Pd₂Pt₃Al₂ (space group #12) / DFT (r2SCAN) / CIELAB lightness L* 82 / CIE 1976 a* coordinate -1 / b* (CIELAB color) 4 / chroma (C*_ab) 4
Nb₂Ni₃Al (space group #194) / DFT (r2SCAN) / CIELAB lightness L* 82 / CIE 1976 a* coordinate 0.00 / b* (CIELAB color) 2 / chroma (C*_ab) 2
α-MoB2 (space group P6/mmm) / DFT (r2SCAN) / CIELAB lightness L* 90 / CIE 1976 a* coordinate -2 / b* (CIELAB color) 5 / chroma (C*_ab) 5
Ni (space group Fm-3m) / DFT (r2SCAN) / CIELAB lightness L* 87 / CIE 1976 a* coordinate -2 / b* (CIELAB color) -2 / chroma (C*_ab) 3
Pt5AgSi (space group P4/mmm) / DFT (r2SCAN) / CIELAB lightness L* 84 / CIE 1976 a* coordinate -2 / b* (CIELAB color) 5 / chroma (C*_ab) 5
MgHf₂In (space group #123) / DFT (r2SCAN) / CIELAB lightness L* 75 / CIE 1976 a* coordinate 1 / b* (CIELAB color) 0.00 / chroma (C*_ab) 1
NbRu₆Al₅ (space group #65) / DFT (r2SCAN) / CIELAB lightness L* 68 / CIE 1976 a* coordinate -2 / b* (CIELAB color) -9 / chroma (C*_ab) 9
Y₄SiPTe₂ (space group #10) / r2SCAN+rVV10 / CIELAB lightness L* 64 / CIE 1976 a* coordinate 3 / b* (CIELAB color) 1 / chroma (C*_ab) 3
Nb4GeB2As (space group P-6m2) / DFT (r2SCAN) / CIELAB lightness L* 74 / CIE 1976 a* coordinate 3 / b* (CIELAB color) 2 / chroma (C*_ab) 4
Pd₉Ge₂Bi (space group #123) / DFT (r2SCAN) / CIELAB lightness L* 86 / CIE 1976 a* coordinate 0.00 / b* (CIELAB color) 1 / chroma (C*_ab) 1
ZrSbS₄ (space group #12) / r2SCAN+rVV10 / CIELAB lightness L* 65 / CIE 1976 a* coordinate -8 / b* (CIELAB color) 13 / chroma (C*_ab) 16
Mg₂Zn₃Ga₈ (space group #12) / DFT (r2SCAN) / CIELAB lightness L* 89 / CIE 1976 a* coordinate 0.00 / b* (CIELAB color) -1 / chroma (C*_ab) 1
Y₂MgSnN (space group #123) / DFT (r2SCAN) / CIELAB lightness L* 70 / CIE 1976 a* coordinate -3 / b* (CIELAB color) -1 / chroma (C*_ab) 4
nickel sulphide (space group #176) / DFT (r2SCAN) / CIELAB lightness L* 82 / CIE 1976 a* coordinate -2 / b* (CIELAB color) 5 / chroma (C*_ab) 6
CaIr₂Al₂ (space group #127) / DFT (r2SCAN) / CIELAB lightness L* 78 / CIE 1976 a* coordinate -4 / b* (CIELAB color) 8 / chroma (C*_ab) 8
Hf2TaSi2 (space group P4/mbm) / DFT (r2SCAN) / CIELAB lightness L* 74 / CIE 1976 a* coordinate 1 / b* (CIELAB color) 3 / chroma (C*_ab) 3
Y2IrPdIn4 (space group Amm2) / DFT (r2SCAN) / CIELAB lightness L* 76 / CIE 1976 a* coordinate 3 / b* (CIELAB color) 3 / chroma (C*_ab) 4
NbPt₆Zn (space group #123) / DFT (r2SCAN) / CIELAB lightness L* 82 / CIE 1976 a* coordinate -2 / b* (CIELAB color) -4 / chroma (C*_ab) 5
BaAg₂In₂ (space group #139) / DFT (r2SCAN) / CIELAB lightness L* 88 / CIE 1976 a* coordinate -1 / b* (CIELAB color) 15 / chroma (C*_ab) 15
La₂MgPd₃Si₄ (space group #115) / DFT (r2SCAN) / CIELAB lightness L* 74 / CIE 1976 a* coordinate 2 / b* (CIELAB color) 5 / chroma (C*_ab) 5
CaZrPt (space group P4/nmm) / DFT (r2SCAN) / CIELAB lightness L* 76 / CIE 1976 a* coordinate -7 / b* (CIELAB color) 26 / chroma (C*_ab) 27
TiIr₆Zn₅ (space group #65) / DFT (r2SCAN) / CIELAB lightness L* 74 / CIE 1976 a* coordinate 0.00 / b* (CIELAB color) -5 / chroma (C*_ab) 5
Hf₂AlGe (space group #11) / DFT (r2SCAN) / CIELAB lightness L* 75 / CIE 1976 a* coordinate -1 / b* (CIELAB color) 2 / chroma (C*_ab) 2
HfPd₆Te (space group #123) / DFT (r2SCAN) / CIELAB lightness L* 77 / CIE 1976 a* coordinate -1 / b* (CIELAB color) -1 / chroma (C*_ab) 1
LaPd₇As₂ (space group #139) / DFT (r2SCAN) / CIELAB lightness L* 75 / CIE 1976 a* coordinate -1 / b* (CIELAB color) -1 / chroma (C*_ab) 1
La₃ScSb₂ (space group #71) / r2SCAN+rVV10 / CIELAB lightness L* 68 / CIE 1976 a* coordinate -1 / b* (CIELAB color) -1 / chroma (C*_ab) 1
Pd₂PtCu₂Au₂ (space group #12) / DFT (r2SCAN) / CIELAB lightness L* 83 / CIE 1976 a* coordinate 1 / b* (CIELAB color) 5 / chroma (C*_ab) 5
La₂Ga (space group #62) / DFT (r2SCAN) / CIELAB lightness L* 83 / CIE 1976 a* coordinate -1 / b* (CIELAB color) 0.00 / chroma (C*_ab) 1
WPdAu (space group #129) / DFT (r2SCAN) / CIELAB lightness L* 82 / CIE 1976 a* coordinate 3 / b* (CIELAB color) 4 / chroma (C*_ab) 5
Mg2PtCu (space group Fm-3m) / DFT (r2SCAN) / CIELAB lightness L* 84 / CIE 1976 a* coordinate 6 / b* (CIELAB color) -4 / chroma (C*_ab) 7
Sr₂ScTeO₆ (space group #148) / DFT (r2SCAN) / CIELAB lightness L* 39 / CIE 1976 a* coordinate -1 / b* (CIELAB color) -10 / chroma (C*_ab) 10
Y₆As₃TeSe₂ (space group #12) / r2SCAN+rVV10 / CIELAB lightness L* 52 / CIE 1976 a* coordinate -5 / b* (CIELAB color) -12 / chroma (C*_ab) 13